ordered Cd0.5Zn0.5Ga2O4 (No. 12), under biaxial strain of +0.5% in the (001) plane by HSE06@PBE => computed direct band gap 2.299 eV
Pb2AsVO6 (No. 38) by WC => computed direct band gap 1.435 eV
SnSSe, two-dimensional crystal, strained +2% along both in-plane axes by HSE06@PBE => computed direct band gap 1.768 eV
Au2O3 (Fdd2) by LDA => computed direct band gap 1.031 eV
lead indium oxide PbIn2O4 (No. 40) by HSE06@PBE => computed direct band gap 3.578 eV
zinc-blende AlAs, uniaxially strained by +4.5% along [001] by GW (G0W0 from PBE) => computed direct band gap 2.415 eV; vs lab value: unstrained AlAs (cubic, F-43m): smallest direct gap 2.95 eV
ordered W0.5Mo0.5S2 (No. 187) by HSE06@PBE => computed direct band gap 2.036 eV; vs lab value: W0.5Mo0.5S2 (alloy, P63/mmc): smallest direct gap 1.86 eV (300 K, A exciton transition energy, exciton binding not added)
barium tantalum oxide Ba2Ta2O7 (No. 74) by HSE06@PBE => computed direct band gap 5.023 eV